NaCl-type CdS, neutral Li interstitial defect (Liᵢ), 32-atom cell, Cd-rich; BLYP (remark: doubtful: it includes the strain energy of another functional's geometry); ΔEf -0.24 eV